Relaxed structures from a DFT study of randomly placed Ru atoms on Ni sites in NiSi (Pnma); 3.1 per 100 lattice sites, or 6% of the Ni sites

They can include metastable forms, forms that only their symmetry keeps from distorting, and reference structures, such as a clean host or a free molecule. Many lattices were held, and may come from another functional. Learned potentials proposed many of the starting structures, and made any amorphous part.

A periodic cell (90 Ni, 6 Ru and 96 Si atoms), relaxed in PBEsol with the lattice free:
192
Lattice="-0.0021 6.5441 -11.3133 -10.3622 -6.543 -5.6579 -10.3608 6.5438 5.6547" pbc="T T T"
Ni -10.445 -0.827 -15.273
Si -12.026 0.82 -14.614
Si -13.893 2.443 -13.717
Si -8.7 2.421 -13.704
Ni -10.376 0.806 -13.08
Ni -15.505 4.066 -13.102
Ni -10.328 4.066 -13.114
Ru -5.131 4.093 -13.116
Ni -7.78 4.131 -12.461
Ru -7.739 0.652 -12.412
Ni -12.918 0.826 -12.38
Ni -12.925 4.087 -12.405
Si -6.12 2.424 -11.783
Si -11.328 2.451 -11.779
Si -16.476 5.711 -11.822
Si -11.306 5.712 -11.792
Si -11.324 -0.806 -11.737
Si -6.122 5.709 -11.725
Si -14.609 4.086 -10.884
Si -9.483 4.085 -10.923
Si -4.244 4.086 -10.864
Si -9.456 -2.427 -10.806
Si -14.577 0.824 -10.844
Si -9.448 0.811 -10.82
Ni -7.826 5.642 -10.266
Ni -18.174 5.687 -10.341
Ni -13.002 5.718 -10.272
Ni -2.63 5.713 -10.258
Ni -13.002 -0.816 -10.216
Ni -12.994 2.476 -10.246
Ru -7.811 2.553 -10.205
Ni -7.801 -0.825 -10.145
Ni -15.579 2.458 -9.556
Ni -15.582 5.735 -9.597
Ni -10.43 5.71 -9.58
Ni -10.413 -4.08 -9.53
Ni -10.449 -0.803 -9.514
Ni -5.178 2.443 -9.532
Ni -10.449 2.468 -9.54
Ni -5.206 5.738 -9.533
Si -17.207 7.338 -8.988
Si -6.849 7.328 -8.966
Si -12.015 7.352 -8.957
Si -12.037 -2.46 -8.915
Si -12.037 0.845 -8.921
Si -6.853 0.82 -8.901
Si -17.173 4.114 -8.948
Si -12.032 4.102 -8.932
Si -6.792 4.135 -8.859
Si -1.661 4.095 -8.929
Si -19.134 5.692 -8.189
Si -13.892 5.731 -8.06
Si -8.748 5.716 -8.092
Si -13.863 8.978 -8.085
Si -8.712 8.988 -8.087
Si -13.886 -0.806 -8.001
Si -8.725 -0.815 -8.028
Si -13.896 2.465 -8.026
Si -8.699 2.495 -7.969
Si -3.518 2.456 -8.016
Si -3.502 5.73 -8.038
Ni -10.331 -2.456 -7.415
Ni -15.515 0.843 -7.41
Ni -10.335 0.844 -7.408
Ni -5.128 0.816 -7.42
Ni -15.452 4.103 -7.412
Ni -10.349 4.1 -7.415
Ni -5.098 4.124 -7.392
Ni -5.099 7.346 -7.423
Ni -15.449 7.364 -7.441
Ni -10.363 7.359 -7.415
Ni -10.331 10.609 -7.449
Ni -7.727 10.591 -6.755
Ni -12.925 -2.462 -6.713
Ni -7.736 -2.438 -6.715
Ni -12.923 0.834 -6.711
Ni -7.746 0.776 -6.723
Ni -12.931 4.108 -6.717
Ni -2.536 4.094 -6.708
Ru -18.088 4.186 -6.706
Ni -7.735 4.22 -6.72
Ru -7.739 7.336 -6.717
Ni -12.898 7.357 -6.73
Ni -12.87 10.625 -6.749
Si -6.11 2.474 -6.161
Si -11.302 -4.094 -6.114
Si -11.313 -0.81 -6.122
Si -6.109 -0.81 -6.11
Si -16.467 2.484 -6.087
Si -11.328 2.471 -6.112
Si -11.314 5.729 -6.087
Si -11.314 8.998 -6.102
Si -6.091 8.983 -6.101
Si -11.306 12.26 -6.148
Si -16.383 5.737 -6.02
Si -6.072 5.735 -6.041
Si -9.423 -5.737 -5.226
Si -14.618 -2.462 -5.193
Si -9.436 -2.451 -5.212
Si -14.608 0.832 -5.198
Si -9.457 0.834 -5.208
Si -4.236 0.825 -5.23
Si -14.576 4.093 -5.167
Si -9.473 4.122 -5.214
Si -4.231 4.099 -5.181
Si -14.561 7.367 -5.187
Si -9.445 7.357 -5.154
Si -9.437 10.605 -5.24
Ni -13 -4.096 -4.607
Ni -7.828 -4.094 -4.637
Ni -13.003 -0.822 -4.597
Ni -7.837 -0.802 -4.62
Ni -2.647 2.449 -4.578
Ni -12.982 2.455 -4.571
Ru -7.811 2.502 -4.579
Ni -12.979 5.727 -4.556
Ni -13.002 9.017 -4.58
Ni -7.799 9.046 -4.568
Ni -18.171 2.427 -4.547
Ni -7.809 5.659 -4.512
Ni -10.395 -4.104 -3.914
Ni -15.585 -0.81 -3.897
Ni -10.427 -0.818 -3.911
Ni -5.216 -0.771 -3.947
Ni -5.189 2.441 -3.899
Ni -15.572 2.461 -3.879
Ni -10.442 2.47 -3.88
Ni -15.542 5.74 -3.853
Ni -10.416 5.736 -3.856
Ni -5.201 5.744 -3.855
Ni -10.411 9.005 -3.888
Si -12.022 -2.468 -3.303
Si -6.871 -2.453 -3.346
Si -17.198 0.817 -3.275
Si -12.015 0.813 -3.283
Si -6.845 0.796 -3.265
Si -1.652 0.82 -3.278
Si -17.195 4.092 -3.27
Si -12.015 7.382 -3.264
Si -6.845 7.369 -3.293
Si -12.014 4.092 -3.249
Si -6.806 4.106 -3.196
Si -13.891 -0.824 -2.391
Si -8.729 -0.808 -2.42
Si -3.485 -0.815 -2.42
Si -3.544 2.437 -2.359
Si -19.063 2.461 -2.368
Si -13.88 2.462 -2.358
Si -8.7 9.025 -2.398
Si -8.699 2.454 -2.34
Si -13.866 5.728 -2.343
Si -8.706 5.738 -2.34
Ni -15.499 0.821 -1.785
Ni -10.319 0.815 -1.765
Ni -5.141 0.757 -1.76
Ni -15.498 4.093 -1.759
Ni -10.308 7.392 -1.752
Ni -10.306 4.088 -1.745
Ni -5.125 4.098 -1.729
Ni -10.367 10.645 -1.749
Ni -18.093 0.806 -1.085
Ni -12.903 0.805 -1.083
Ni -7.736 0.777 -1.058
Ni -2.541 0.814 -1.073
Ni -12.888 7.372 -1.056
Ni -7.731 7.401 -1.055
Ni -12.902 4.092 -1.045
Ni -7.719 4.106 -1.019
Si -11.289 2.444 -0.465
Si -6.117 2.423 -0.481
Si -16.482 2.453 -0.475
Si -11.275 5.736 -0.46
Si -6.119 5.751 -0.448
Si -11.302 9.007 -0.426
Si -14.598 0.804 0.406
Si -4.231 0.804 0.444
Si -9.408 0.781 0.454
Si -14.603 4.085 0.473
Si -9.422 4.096 0.462
Si -9.429 7.384 0.456
Ni -12.979 2.436 1.035
Ni -7.806 2.446 1.034
Ni -12.966 5.733 1.046
Ni -7.809 5.745 1.068
Ni -15.591 2.39 1.691
Ni -10.39 2.433 1.729
Ni -5.234 2.427 1.74
Ni -10.389 5.74 1.755
Si -11.992 4.075 2.33
Si -6.834 4.081 2.348
Si -8.707 5.705 3.28
Ni -10.311 7.366 3.883

A periodic cell (90 Ni, 6 Ru and 96 Si atoms), relaxed in PBEsol with the lattice free:
192
Lattice="-0.001 -0.0008 -11.233 -10.323 -9.9131 -0.0014 -10.3194 9.9092 -0.0003" pbc="T T T"
Si -14.658 -2.49 -10.853
Si -14.554 -5.762 -10.772
Si -9.404 -5.784 -10.756
Si -9.339 -2.484 -10.781
Si -4.232 -2.484 -10.775
Si -9.378 0.824 -10.783
Si -4.243 0.829 -10.766
Si -14.545 4.126 -10.766
Si -9.396 4.12 -10.772
Si -9.418 7.435 -10.755
Si -19.762 0.834 -10.686
Si -14.517 0.815 -10.733
Ni -7.776 -4.154 -10.161
Ru -12.95 -4.004 -10.164
Ru -12.938 -0.966 -10.187
Ni -7.772 -0.814 -10.178
Ni -2.645 -0.825 -10.171
Ni -12.922 2.5 -10.175
Ni -7.782 2.47 -10.18
Ni -2.651 2.475 -10.154
Ni -12.945 5.763 -10.177
Ni -7.806 5.767 -10.182
Ni -7.79 -7.351 -10.112
Ni -18.111 -0.878 -10.121
Ni -15.576 -4.144 -9.473
Ni -5.198 -4.121 -9.481
Ni -15.564 -0.843 -9.473
Ni -10.299 -0.833 -9.489
Ni -5.207 -0.836 -9.485
Ni -15.5 2.482 -9.459
Ni -10.358 2.46 -9.483
Ni -5.208 2.492 -9.482
Ni -10.382 5.771 -9.487
Ni -10.387 9.066 -9.457
Ni -10.403 -7.415 -9.432
Ni -10.305 -4.104 -9.448
Si -11.982 -5.758 -8.873
Si -17.144 -2.51 -8.872
Si -6.812 -2.48 -8.886
Si -17.143 0.834 -8.928
Si -11.964 0.806 -8.9
Si -6.799 0.831 -8.882
Si -1.677 0.822 -8.883
Si -11.963 4.124 -8.878
Si -6.816 4.127 -8.886
Si -11.995 7.422 -8.896
Si -6.789 -5.768 -8.847
Si -11.896 -2.473 -8.737
Si -8.679 -7.41 -7.961
Si -8.647 -0.814 -7.961
Si -3.525 -0.829 -7.959
Si -13.804 2.478 -7.976
Si -8.667 2.478 -7.966
Si -3.52 2.491 -7.958
Si -13.83 5.775 -7.968
Si -8.689 5.76 -7.987
Si -13.837 -4.135 -7.925
Si -8.651 -4.134 -7.931
Si -19.001 -0.849 -7.933
Si -13.828 -0.843 -7.932
Ni -10.302 -9.087 -7.399
Ni -10.289 -5.782 -7.356
Ni -15.423 -2.508 -7.388
Ni -5.117 -2.479 -7.366
Ni -15.421 0.833 -7.423
Ni -10.269 0.834 -7.368
Ni -5.122 0.834 -7.362
Ni -15.415 4.133 -7.364
Ni -10.28 4.124 -7.363
Ni -5.128 4.126 -7.356
Ni -10.312 7.409 -7.386
Ni -10.214 -2.464 -7.322
Ni -12.865 -5.794 -6.652
Ni -7.69 -5.784 -6.657
Ni -7.668 -2.467 -6.667
Ni -12.823 0.848 -6.688
Ni -7.689 0.832 -6.672
Ni -2.567 0.83 -6.68
Ni -18.019 0.857 -6.742
Ni -12.857 4.123 -6.672
Ni -7.706 4.137 -6.678
Ni -12.875 7.418 -6.681
Ni -7.713 7.36 -6.72
Ni -12.836 -2.485 -6.61
Si -11.265 -7.448 -6.094
Si -11.239 -4.132 -6.072
Si -6.073 -4.135 -6.082
Si -16.389 -0.832 -6.143
Si -11.232 -0.812 -6.074
Si -6.08 -0.821 -6.076
Si -0.969 -0.825 -6.118
Si -16.397 2.462 -6.111
Si -11.232 2.481 -6.071
Si -6.101 2.483 -6.077
Si -11.265 5.77 -6.073
Si -6.093 5.783 -6.073
Si -14.568 -5.779 -5.151
Si -14.546 -2.495 -5.172
Si -9.36 -2.465 -5.152
Si -4.223 -2.478 -5.152
Si -19.748 0.818 -5.219
Si -14.512 0.845 -5.231
Si -9.379 0.825 -5.151
Si -4.244 0.825 -5.151
Si -9.38 4.144 -5.151
Si -9.451 7.412 -5.195
Si -9.382 -5.79 -5.14
Si -14.558 4.099 -5.149
Ni -7.779 -7.47 -4.607
Ni -12.952 -4.137 -4.58
Ni -7.75 -4.137 -4.571
Ru -18.174 -0.849 -4.619
Ni -7.767 -0.826 -4.556
Ni -2.628 -0.819 -4.56
Ni -12.926 2.487 -4.57
Ni -7.784 2.488 -4.557
Ni -2.652 2.462 -4.582
Ni -12.954 5.759 -4.555
Ni -7.799 5.814 -4.557
Ni -12.879 -0.812 -4.549
Ni -10.384 -7.476 -3.93
Ni -15.54 -4.128 -3.867
Ni -10.338 -4.096 -3.913
Ni -5.192 -4.135 -3.875
Ru -15.47 -0.791 -3.883
Ni -10.352 -0.83 -3.861
Ni -5.202 -0.83 -3.863
Ni -15.519 2.41 -3.885
Ni -10.348 2.487 -3.865
Ni -5.229 2.486 -3.868
Ni -10.381 5.775 -3.86
Ni -10.443 9.088 -3.888
Si -12.01 -5.792 -3.32
Si -6.77 -5.825 -3.315
Si -11.958 -2.496 -3.278
Si -6.795 -2.485 -3.279
Si -11.947 0.841 -3.264
Si -6.809 0.827 -3.276
Si -1.669 0.837 -3.261
Si -11.969 4.123 -3.261
Si -6.823 4.156 -3.275
Si -11.982 7.43 -3.271
Si -17.161 -2.476 -3.233
Si -17.166 0.813 -3.225
Si -8.673 -7.43 -2.423
Si -8.607 -4.16 -2.378
Si -13.828 -4.132 -2.365
Si -19.039 -0.814 -2.364
Si -13.82 2.477 -2.367
Si -8.667 2.48 -2.355
Si -3.538 2.462 -2.369
Si -13.791 -0.808 -2.301
Si -8.659 -0.831 -2.348
Si -3.518 -0.822 -2.339
Si -13.839 5.773 -2.344
Si -8.689 5.792 -2.332
Ru -10.286 -5.772 -1.769
Ni -10.216 -2.524 -1.783
Ni -10.25 0.827 -1.755
Ni -15.436 4.108 -1.752
Ni -5.127 4.144 -1.757
Ni -10.34 -9.053 -1.721
Ni -15.481 -2.535 -1.744
Ni -5.117 -2.482 -1.749
Ni -5.131 0.824 -1.75
Ni -15.393 0.879 -1.687
Ni -10.28 4.127 -1.747
Ni -10.302 7.438 -1.738
Ni -12.911 -5.824 -1.098
Ni -7.652 -5.831 -1.061
Ni -12.856 -2.491 -1.147
Ni -7.661 -2.488 -1.073
Ni -7.685 0.836 -1.066
Ni -12.84 0.872 -1.065
Ni -12.854 4.128 -1.062
Ni -7.713 4.114 -1.062
Ni -12.867 7.428 -1.057
Ni -18.068 -2.466 -1.033
Ni -2.551 0.839 -1.047
Ru -18.039 0.863 -0.998
Si -6.096 -4.151 -0.464
Si -11.203 -0.866 -0.512
Si -16.426 -0.829 -0.481
Si -6.088 -0.827 -0.463
Si -0.951 -0.816 -0.452
Si -11.235 2.474 -0.459
Si -6.083 2.488 -0.46
Si -11.257 5.777 -0.462
Si -6.141 5.765 -0.465
Si -11.271 -7.43 -0.4
Si -11.22 -4.093 -0.447
Si -16.374 2.492 -0.391

A periodic cell (90 Ni, 6 Ru and 96 Si atoms), relaxed in PBEsol with the lattice free:
192
Lattice="5.2011 -0.0013 -11.3139 10.3946 6.5159 5.6542 5.1962 -13.0268 -0.0035" pbc="T T T"
Si 6.14 -2.441 -10.871
Ni 7.754 -4.068 -10.265
Ni 7.729 -7.315 -10.246
Ni 7.753 -0.831 -10.242
Ni 10.364 -10.644 -9.575
Ni 10.359 -7.273 -9.563
Ni 10.348 -4.077 -9.564
Ni 5.2 -0.8 -9.552
Si 8.703 -8.975 -8.997
Si 13.955 -8.961 -8.964
Si 8.72 -5.692 -8.937
Si 8.733 -2.456 -8.931
Si 8.744 0.805 -8.93
Si 12.085 -10.596 -8.093
Si 6.839 -4.077 -8.075
Si 12.048 -4.064 -8.081
Si 6.849 -7.315 -8.04
Si 12.087 -7.318 -8.036
Si 6.849 -0.807 -8.005
Si 12.062 -0.821 -8.027
Ni 15.635 -5.675 -7.455
Ru 10.415 -8.961 -7.427
Ni 15.634 -8.979 -7.432
Ni 10.425 -5.701 -7.43
Ni 5.225 -2.456 -7.422
Ni 10.452 -2.46 -7.437
Ni 10.46 0.818 -7.415
Ni 5.245 0.863 -7.396
Ni 13.064 -9.012 -6.778
Ni 13.03 -5.63 -6.782
Ni 7.826 -2.5 -6.778
Ni 7.846 0.851 -6.757
Ni 7.792 -8.953 -6.734
Ni 7.823 -5.668 -6.736
Ni 13.041 -2.475 -6.735
Ni 13.041 0.81 -6.699
Ni 13.044 4.036 -6.738
Si 14.655 -7.323 -6.186
Si 9.485 -0.828 -6.156
Si 14.686 5.726 -6.154
Si 9.428 -7.296 -6.092
Si 9.462 -4.068 -6.101
Si 14.666 -4.07 -6.102
Si 4.249 -0.801 -6.132
Si 14.641 -0.833 -6.096
Si 9.467 2.434 -6.086
Si 14.66 2.445 -6.115
Si 9.448 -10.594 -6.042
Si 16.493 -5.69 -5.264
Si 11.319 -8.959 -5.194
Si 6.143 -8.941 -5.183
Si 6.156 -5.671 -5.228
Si 11.311 -5.675 -5.241
Si 6.089 -2.468 -5.246
Si 11.354 -2.465 -5.226
Si 16.544 -2.452 -5.208
Si 6.148 0.825 -5.2
Si 11.348 0.82 -5.196
Si 16.519 0.812 -5.212
Si 11.323 4.065 -5.225
Ni 7.755 -10.588 -4.58
Ni 7.771 -7.296 -4.589
Ru 12.955 -7.305 -4.609
Ru 18.157 -7.295 -4.599
Ni 12.961 -4.098 -4.585
Ni 18.13 -4.134 -4.597
Ni 7.754 -4.016 -4.583
Ru 7.761 -0.874 -4.609
Ni 2.578 -0.823 -4.586
Ni 12.946 -0.828 -4.592
Ni 7.756 2.461 -4.572
Ni 12.964 2.464 -4.591
Ni 10.369 -10.597 -3.854
Ni 5.165 -7.261 -3.937
Ni 10.317 -7.282 -3.876
Ni 15.549 -7.321 -3.909
Ni 5.151 -4.097 -3.892
Ni 10.37 -4.058 -3.884
Ni 15.545 -4.066 -3.897
Ni 5.12 -0.829 -3.904
Ni 10.391 -0.839 -3.91
Ni 15.544 -0.826 -3.899
Ni 10.358 2.44 -3.885
Ni 15.541 2.444 -3.912
Si 8.762 -8.946 -3.302
Si 8.735 -5.656 -3.264
Si 3.541 -2.461 -3.272
Si 13.933 -2.454 -3.271
Si 3.543 0.805 -3.271
Si 8.731 0.818 -3.261
Si 13.93 0.816 -3.295
Si 13.939 -8.963 -3.239
Si 13.951 -5.682 -3.226
Si 19.135 -5.675 -3.212
Si 8.754 -2.47 -3.206
Si 13.936 4.066 -3.249
Si 6.894 -10.576 -2.398
Si 6.888 -7.311 -2.405
Si 12.05 -7.307 -2.373
Si 17.247 -7.317 -2.364
Si 6.838 -4.071 -2.362
Si 12.067 -4.074 -2.364
Si 17.235 -4.077 -2.376
Si 1.662 -0.818 -2.381
Si 6.849 -0.836 -2.385
Si 12.062 -0.825 -2.395
Si 12.062 2.441 -2.379
Si 6.864 2.443 -2.327
Ru 5.231 -8.941 -1.763
Ni 10.422 -8.936 -1.756
Ni 5.236 -5.735 -1.762
Ni 5.23 -2.445 -1.752
Ni 15.64 -2.432 -1.761
Ni 5.234 0.79 -1.758
Ni 10.452 0.799 -1.776
Ni 15.623 0.815 -1.779
Ni 10.459 4.075 -1.753
Ni 10.439 -5.685 -1.741
Ni 15.637 -5.694 -1.739
Ni 10.454 -2.451 -1.744
Ni 7.87 -8.938 -1.071
Ni 13.031 -8.907 -1.081
Ni 7.838 -5.692 -1.063
Ni 2.641 -2.461 -1.069
Ni 13.042 -2.43 -1.064
Ni 2.646 0.802 -1.076
Ni 7.832 0.755 -1.088
Ni 13.041 0.797 -1.081
Ni 13.038 -5.698 -1.037
Ni 18.225 -5.685 -1.034
Ni 7.827 -2.442 -1.037
Ni 13.033 4.066 -1.05
Si 9.449 -10.587 -0.482
Si 4.262 -4.092 -0.457
Si 9.486 2.434 -0.49
Si 4.236 -7.307 -0.397
Si 9.459 -7.316 -0.438
Si 14.66 -7.332 -0.442
Si 9.452 -4.067 -0.439
Si 14.661 -4.06 -0.439
Si 4.245 -0.825 -0.439
Si 9.459 -0.816 -0.448
Si 14.666 -0.806 -0.444
Si 14.638 2.43 -0.449
Si 6.159 -12.217 0.426
Si 11.306 -8.949 0.44
Si 6.143 -5.692 0.44
Si 11.336 -2.434 0.443
Si 6.109 0.798 0.427
Si 11.337 0.806 0.425
Si 6.143 -8.951 0.485
Si 11.342 -5.702 0.464
Si 16.537 -5.706 0.453
Si 6.13 -2.439 0.456
Si 11.342 4.077 0.457
Ni 7.778 -10.59 1.036
Ni 12.943 -4.065 1.043
Ni 12.958 -7.355 1.076
Ni 7.762 -7.32 1.061
Ni 7.751 -4.058 1.056
Ni 7.754 -0.795 1.074
Ni 12.948 -0.797 1.051
Ru 7.764 2.436 1.058
Ni 12.942 2.432 1.066
Ni 15.56 -4.101 1.724
Ni 10.362 -7.316 1.768
Ni 15.557 -7.32 1.761
Ni 10.346 -4.059 1.753
Ni 5.153 -0.823 1.767
Ni 10.357 -0.811 1.758
Ni 5.127 2.424 1.757
Ni 10.389 2.429 1.756
Si 13.916 -2.434 2.326
Si 8.728 -5.687 2.363
Si 13.924 -5.695 2.363
Si 8.738 -2.429 2.37
Si 8.746 0.789 2.422
Si 13.916 0.812 2.392
Si 8.752 4.081 2.421
Si 12.05 -4.054 3.233
Si 12.054 -7.33 3.298
Si 12.051 -0.811 3.268
Si 6.859 2.435 3.281
Si 12.05 2.436 3.273
Ni 15.65 -5.66 3.866
Ni 10.437 -2.439 3.89
Ni 10.433 0.794 3.909
Ni 10.457 4.074 3.894
Ni 13.03 -5.641 4.532
Ni 12.997 -2.455 4.575
Ni 13.021 0.82 4.592
Si 14.655 -4.094 5.243
